At the r2SCAN molecular dynamics level, a knocked-on fluorine atom in aluminum fluoride (α-AlF3 structure, bonded to 2 Al, 176-atom cell at 0 K, kicked about 3° off [10-10], 49° from pointing at a bonded neighbour, on a line that passes 0.3 Å from the F atom 5.0 Å ahead, one trajectory after a recoil of 29.7 eV) shows a number of vacant Al sites left of 0.00, a number of vacant F sites left of 1, a number of atoms left out of place (interstitial, shifted or on another element's site) of 2, a number of atoms that took a like atom's site of 2 and a final distance of the struck atom from its site of 4.3 Å.